First-principles data

formula, space group, system, theory, remark, highest zone-center phonon frequency [cm-1]
InGaPAs, R3m, -0.5% biaxial strain parallel to (0001), GGA-PBEsol, without LO-TO splitting, 317
MgGeN2, P3m1, P = 6 GPa, PET-OMat-S (machine-learned potential), without LO-TO splitting, 814